At the HSE06@PBE level, SrSnHf2O6 (P4/mmm, No. 123) shows a calculated bandgap of 4.16 eV. According to DFT (PBEsol), Ga3PAs2 (Cc) has a calculated bandgap of 0.61 eV. At the PBE0 level, beta-CrPO4 (Cmcm) (+3% biaxial strain in the (001) plane) (remark: not the ground state) shows a calculated bandgap of 4.21 eV. At the LAK level, Sr2TiFeO6 (Fm-3m) shows a calculated bandgap of 0.00 eV. According to HSE06 hybrid DFT, BaSrZr2O6 (P4/mmm) has a calculated bandgap of 4.78 eV. At the WC level, PbZnSTe (P4/mmm, No. 123) shows a calculated bandgap of 0.00 eV. According to DFT (PBE), Nb3MoS8 (Cm, No. 8) (-2.4% equibiaxial strain in (100)) has a calculated bandgap of 0.00 eV. At the DFT (PBEsol) level, PbTi2SnO6 (P4/mmm, No. 123) (at a pressure of 3 GPa) shows a calculated bandgap of 1.23 eV. According to PW91, TaSiC2 (P63mc, No. 186) (at a pressure of 5 GPa) has a calculated bandgap of 0.00 eV. At the DFT (PBE) level, AuBiMo2O6 (Pmm2, No. 25) shows a calculated bandgap of 0.00 eV. According to DFT (PBEsol), pyrite-type PdAs2 has a calculated bandgap of 0.00 eV. According to DFT (PBEsol), YSc5N6 (Pmmm, No. 47) (-1.6% equibiaxial strain in (001)) has a calculated bandgap of 0.00 eV.